Simulation summary

compound  space group  system  method  result
RhAsP  P21/c  (110) surface, 8.0 Å film  DFT (PBEsol)  surface energy γ 1.68 J m⁻²
La1 P1 Pd2 Sb1  Cmme  Li-on-Pd substitution (LiPd) (5-fold site), 1 in 12  hybrid DFT (HSE06)  electronic DOS in a window of about ±0.4 eV centered on the Fermi energy 0.312 states/eV per atom
GeSiC  I41md  (110) surface, 4.7 Å film  r2SCAN+SOC  electron affinity (EA) 3.23 eV
B2 Ta3  P4/mbm  -  GAM  electronic DOS in a window of about ±0.4 eV centered on the Fermi energy 0.290 states/eV per atom